{"compound": "GeTe (germanium telluride)", "space_group": "R3m", "system": "polar rhombohedral structure, in biaxial tension in (11-20), equal strains in the plane, free along its normal", "method": "r2SCAN meta-GGA", "interatomic distance of the most elongated Ge-Te neighbor pair at 0% applied biaxial strain [Å]": 3.297, "interatomic distance of the most elongated Ge-Te neighbor pair at 0.8% applied biaxial strain [Å]": 3.335, "interatomic distance of the most elongated Ge-Te neighbor pair at 2% applied biaxial strain [Å]": 3.396, "interatomic distance of the most elongated Ge-Te neighbor pair at 4% applied biaxial strain [Å]": 3.497, "interatomic distance of the most elongated Ge-Te neighbor pair at 6% applied biaxial strain [Å]": 3.591}